transition-state theory on HSE06-D3(BJ)//r2SCAN+rVV10 gives the reaction O-H* + HfCp(NMe2)3 → O-Hf(C5H5)(NMe2)2* + HNMe2 (HfCp(NMe2)3 = (cyclopentadienyl)tris(dimethylamido)hafnium) at a full inhibitor layer of benzotriazole (bound by benzotriazole + OH* → C6H4N3* + H2O; 4.2 per nm²) on amorphous HfO2 with 6.7 OH per nm² (1.19 nm² cell, gas at 10 Pa) (remark: not checked against measurements; a surface atom is drawn up, over an unknown barrier; from a constrained structure, not a true saddle; one patch of a glass that a learned potential made; with estimated vibrations) a log10[k(250 °C)/s⁻¹] for the adsorbed precursor state reacting of -37.0.
RPBE//r2SCAN+rVV10 gives H2O adsorbed on a full inhibitor layer of CF3COOH (bound by CF3COOH → C2O2F3* + ½ H2; 6.1 per nm²) on bare (111) face of copper (lateral cell area: 1.48 nm²) (remark: r2SCAN+rVV10 missed its lab check on layers' densities and losses; includes a rearrangement of the surface) an E_ads of the molecule (negative = bound) of 0.26 eV.
r2SCAN+rVV10 predicts that dimethylbis(methylcyclopentadienyl)hafnium adsorbed on a full inhibitor layer of acetic acid (bound by AcOH → C2H3O2* + ½ H2; 7.4 per nm²) on bare (110) face of tungsten (lateral cell area: 1.48 nm²) (remark: not checked against measurements) has an E_ads of the molecule (negative = bound) of -0.48 eV.
transition-state theory on r2SCAN+rVV10 predicts that the reaction Hf(NMe2)4 → Hf(NMe2)3* + NMe2* (Hf(NMe2)4 = tetrakis(dimethylamido)hafnium) at a full inhibitor layer of aniline (bound by aniline → C6H6N* + ½ H2; 3.3 per nm²) on bare Ru(10-10) (0.92 nm² cell, gas at 10 Pa) (remark: not checked against measurements; crowded by its periodic images; r2SCAN+rVV10's magnetism here may be an artefact; the inhibitors move aside, over an unknown barrier; the product can fall back, so it assumes a further step that takes 1 s; with estimated vibrations) has a log10(r_net / s⁻¹) per site at 150 °C, competing reactions neglected of -34.9, a log10(r_net / s⁻¹) per site at 250 °C, competing reactions neglected of -32.1 and a log10(r_net / s⁻¹) per site at 350 °C, competing reactions neglected of -30.1.